1. LaPdAs2 (Cmcm): r2SCAN colour CIELAB (L*) 75, colour CIELAB (a*) 0.00, colour CIELAB (b*) 4, colour CIELAB (C*) 4
2. Nb2MoCu (P4/mmm): r2SCAN colour CIELAB (L*) 80, colour CIELAB (a*) 2, colour CIELAB (b*) 0.00, colour CIELAB (C*) 2
3. Hf2Ni3CuIn2 (P3m1): r2SCAN colour CIELAB (L*) 73, colour CIELAB (a*) -5, colour CIELAB (b*) -2, colour CIELAB (C*) 5
4. La2AsS (P4/mmm): r2SCAN+rVV10 colour CIELAB (L*) 55, colour CIELAB (a*) -5, colour CIELAB (b*) -4, colour CIELAB (C*) 6
5. BaLa2ScO5 (Immm): r2SCAN colour CIELAB (L*) 42, colour CIELAB (a*) 7, colour CIELAB (b*) 3, colour CIELAB (C*) 8
6. MoGa2 (Cmcm): r2SCAN colour CIELAB (L*) 72, colour CIELAB (a*) 1, colour CIELAB (b*) -4, colour CIELAB (C*) 4
7. WRu7 (P-6m2): r2SCAN colour CIELAB (L*) 86, colour CIELAB (a*) -1, colour CIELAB (b*) 1, colour CIELAB (C*) 2
8. NbV2W3Mo6 (Cmmm): r2SCAN colour CIELAB (L*) 81, colour CIELAB (a*) 1, colour CIELAB (b*) 0.00, colour CIELAB (C*) 1